First-principles data

[HISS] hexagonal AlP2 [P6/mmm, #191]: calculated band gap = 0.0 eV
[GW (G₀W₀@r²SCAN)] Al4PAs3 [R3m], at 2 GPa: calculated minimum direct band gap = 3.021 eV